Cd2Hg2ZnSe4S in Cm; TM (remark: doubtful: it includes the strain energy of another functional's geometry); E_mix (ref. Cd2Hg2ZnS5 and Cd2Hg2ZnSe5, both Cm) 3.033 meV atom⁻¹
AgGa7 in Fm-3m; r2SCAN+SOC (remark: doubtful); density of states N(E) averaged over approximately EF ± 0.4 eV 0.368 states/eV per atom